DFT results

Task: estimate the rev-vdW-DF2 result for the band of the Si-O stretch of OH bonded to Si (the 2nd highest in wavenumber of 3 such; one mode per cell) at the reacting site after the step (O)2Hf(NEtMe)2* + H2O → (O)2Hf(NEtMe)(OH)* + HNEtMe (earlier: Hf(NEtMe)4 binds at O-H and loses NEtMe as HNEtMe, then the grafted group loses NEtMe as HNEtMe to another O-H) on a-SiO₂ (4.1 OH/nm²) (cell area 1.5 nm²) (remark: one small patch, and a learned potential made the glass; the product may have lower forms).
Answer: mean bond distance of the stretching bonds 1.607 Å